Computed values

Task: estimate the DFT-r2SCAN result for Ag5In2O6 (No. 162).
Answer: mean atoms-in-molecules (AIM) basin volume for Ag 17.5 Å3, mean atoms-in-molecules (AIM) basin volume for In 11.6 Å3 and mean atoms-in-molecules (AIM) basin volume for O 12.2 Å3

Task: estimate the DFT-r2SCAN result for Zr12AgAl3 (No. 123).
Answer: mean atoms-in-molecules (AIM) basin volume for Zr 19.7 Å3, mean atoms-in-molecules (AIM) basin volume for Ag 26.7 Å3 and mean atoms-in-molecules (AIM) basin volume for Al 24.3 Å3

Q: What does DFT-r2SCAN give for colusite Cu13Ge3MoS16?
A: The mean atoms-in-molecules (AIM) basin volume for Cu is 13.3 Å3, the mean atoms-in-molecules (AIM) basin volume for Ge is 13.2 Å3, the mean atoms-in-molecules (AIM) basin volume for Mo is 13.4 Å3 and the mean atoms-in-molecules (AIM) basin volume for S is 22.6 Å3.

Q: What does DFT-r2SCAN give for TiPd4Zn2Sn (No. 123)?
A: The mean atoms-in-molecules (AIM) basin volume for Ti is 9.8 Å3, the mean atoms-in-molecules (AIM) basin volume for Pd is 18.1 Å3, the mean atoms-in-molecules (AIM) basin volume for Zn is 12.2 Å3 and the mean atoms-in-molecules (AIM) basin volume for Sn is 16.3 Å3.